Computed values

Within r²SCAN, tetragonal Mn8Co13As8 (space group #119) is found to have a net moment of 1.35 μB per atom. hexagonal Zr3GaC2 (space group #194) was studied in r²SCAN, where its elongation of the equilibrium shape equals 1.15, its flatness of the equilibrium shape equals 1, its share of the equilibrium shape on its main form of face equals 51 %, its mean surface energy of the equilibrium shape equals 2.04 J/m², its formation energy of a 5 nm particle equals -0.657 eV per atom and its sphericity of the equilibrium shape equals 0.93.